crystal	system	method	remark	result
protolytic cleavage of a ligand from IrF6 by (CH3)3CNH2 yielding Ir((CH3)3CNH)F5 and HF in the gas phase	-	PBE0-D3(BJ)//ωB97X-D3(BJ)	the same calculation in ωB97M-V missed its lab check on transition metals' reaction enthalpies; spin-contaminated; strong spin-orbit coupling is left out	enthalpy of reaction at 298 K -123.7 kJ/mol
gas-phase reaction Ge(NEt2)4 + NH3 → Ge(NH2)(NEt2)3 + HNEt2	-	PBE0-D3(BJ)	not checked against measurements	reaction enthalpy at 298 K -3.2 kJ/mol; reaction entropy at 298 K and 1 bar 49 J/(mol K)
gas-phase reaction WOBr2 → WOBr + Br	-	PBE0-D3(BJ)	not checked against measurements; a ground state's spin is unsure	reaction enthalpy at 298 K 387.5 kJ/mol; reaction entropy at 298 K and 1 bar 133 J/(mol K)
the gas-phase reaction CH3CHCHC(CH3)O → CH3CHCHCO + CH3	-	optB88-vdW//PBE0-D3(BJ)	-	reaction enthalpy at 298 K 330.1 kJ/mol
the gas-phase addition MoO2Cl2 + Si2H6 → Mo(SiH3O)2Cl2	-	r2SCAN-D4//ωB97X-D3(BJ)	not checked against measurements	enthalpy of reaction at 298 K -119.8 kJ/mol
homogeneous gas reaction Ga(CH3)3 + SiH2 → Ga(SiH2CH3)(CH3)2 (bond insertion)	-	PBE0-D3(BJ)//ωB97X-D3(BJ)	-	enthalpy of reaction at 298 K -262.3 kJ/mol
formation of [IrH2(acac)(CO)2] by gas-phase oxidative addition of H2 to [Ir(acac)(CO)2]	acac: acetylacetonate	ωB97M-V//ωB97X-D3(BJ)	this method missed its lab check on transition metals' reaction enthalpies	enthalpy of reaction at 298 K -7.9 kJ/mol; Gibbs free energy of the products relative to the reactants at 100 °C and 1 bar 30.9 kJ/mol; Gibbs free energy of the products relative to the reactants at 200 °C and 1 bar 42.0 kJ/mol; Gibbs free energy of the products relative to the reactants at 300 °C and 1 bar 53.4 kJ/mol; Gibbs free energy of the products relative to the reactants at 400 °C and 1 bar 64.8 kJ/mol
gas-phase reaction HfCl4 + cyclo[NHSiH2NHSiH2] → Hf(cyclo[NSiH2NHSiH2])Cl3 + HCl	second reactant: a molecular model of a silazane ring of two Si; surface modeled: silicon nitride	CCSD(T)//ωB97X-D3(BJ)	not checked against measurements; a structure keeps a stray imaginary mode	enthalpy of reaction at 298 K 39.1 kJ/mol
gas-phase reaction SeH(vinyl) → SeH2 + C2H2	-	ωB97M-V//PBE0-D3(BJ)	not checked against measurements	reaction enthalpy at 298 K 133.8 kJ/mol; ΔGr at 298 K and 1 bar 94 kJ/mol; ΔGr at 500 K and 1 bar 67 kJ/mol; ΔGr at 700 K and 1 bar 39 kJ/mol
the gas-phase protolysis CoCp2 + CH3OH → Co(CH3O)Cp + CpH	-	PBE0-D3(BJ)//ωB97X-D3(BJ)	the same calculation in ωB97M-V missed its lab check on transition metals' reaction enthalpies	enthalpy of reaction at 298 K 87.7 kJ/mol
gas-phase reaction CoCp2 → Co + [CH]1[CH][CH][CH]([CH]2[CH][CH][CH][CH]2)[CH]1	-	rev-vdW-DF2//PBE0-D3(BJ)	not checked against measurements; a ground state's spin is unsure	reaction enthalpy at 298 K 504.4 kJ/mol
gas-phase reaction W(OiPr)6 → WH(OiPr)5 + Me2CO	-	PBE0-D3(BJ)	not checked against measurements	reaction enthalpy at 298 K 153.5 kJ/mol; reaction entropy at 298 K and 1 bar 219 J/(mol K)
the gas-phase reaction Sn(NMe2)4 + H2S → Sn(NMe2)3(SH) + HNMe2	-	PBE0-D3(BJ)	not checked against measurements	reaction enthalpy at 298 K -69.1 kJ/mol; reaction entropy at 298 K and 1 bar 43 J/(mol K)
gas-phase reaction Ag(OEt) → AgH + MeCHO	-	CCSD(T)//PBE0-D3(BJ)	not checked against measurements	reaction enthalpy at 298 K 23.2 kJ/mol
protolytic elimination of HI from SiH2I2 + HCOOH to form SiH2IOCHO in the gas phase	-	ωB97M-V//ωB97X-D3(BJ)	-	enthalpy of reaction at 298 K -9.9 kJ/mol; Gibbs free energy of the products relative to the reactants at 100 °C and 1 bar -5.3 kJ/mol; Gibbs free energy of the products relative to the reactants at 200 °C and 1 bar -4.1 kJ/mol; Gibbs free energy of the products relative to the reactants at 300 °C and 1 bar -3.1 kJ/mol; Gibbs free energy of the products relative to the reactants at 400 °C and 1 bar -2.1 kJ/mol
gas-phase reaction SiMe(NMe2)3 + HF → SiMeF(NMe2)2 + HNMe2	-	ωB97M-V//PBE0-D3(BJ)	not checked against measurements	reaction enthalpy at 298 K -92.8 kJ/mol; ΔGr at 298 K and 1 bar -104 kJ/mol; ΔGr at 500 K and 1 bar -112 kJ/mol; ΔGr at 700 K and 1 bar -120 kJ/mol
gas-phase formation of RhHF5 and BH2F from RhF6 and BH3 via ligand exchange	-	PBE0-D3(BJ)//ωB97X-D3(BJ)	not checked against measurements; a species has a lower, rearranged form	enthalpy of reaction at 298 K -205.4 kJ/mol
gas-phase reaction SiCl3OCH3 → SiHCl3 + HCHO	-	optB88-vdW//PBE0-D3(BJ)	-	reaction enthalpy at 298 K 185.5 kJ/mol
gas-phase reaction PH2(OMe) → PH + MeOH	-	CCSD(T)//PBE0-D3(BJ)	not checked against measurements	reaction enthalpy at 298 K 212.2 kJ/mol
the gas-phase ligand exchange ScCl3 + BH3 → ScHCl2 + BH2Cl	-	PW6B95-D3(BJ)//ωB97X-D3(BJ)	not checked against measurements	enthalpy of reaction at 298 K 120.3 kJ/mol
gas-phase reaction AlH(CH3)2 → AlH(CH3) + CH3	-	RPBE//PBE0-D3(BJ)	not checked against measurements	reaction enthalpy at 298 K 308.1 kJ/mol
gas-phase reaction Si(nBu)(OMe)3 → SiH(OMe)3 + C4H8	C4H8: 1-butene	PBE0-D3(BJ)	not checked against measurements	reaction enthalpy at 298 K 139.2 kJ/mol; reaction entropy at 298 K and 1 bar 180 J/(mol K)
gas-phase reaction Al(dmap)(CH3)2 → Al(CH3N(CH3)CH2CH(CH2)O)(CH3) + CH4	dmap: 1-dimethylamino-2-propoxide	ωB97M-V//PBE0-D3(BJ)	not checked against measurements	reaction enthalpy at 298 K 114.9 kJ/mol
gas-phase reaction of Rh(CH2CHCH2)(CO)2 with NH3 giving the oxidative-addition product RhH(CH2CHCH2)(NH2)(CO)2	-	r2SCAN-D4//ωB97X-D3(BJ)	the same calculation in ωB97M-V missed its lab check on transition metals' reaction enthalpies; a species has a lower, rearranged form	enthalpy of reaction at 298 K 101.0 kJ/mol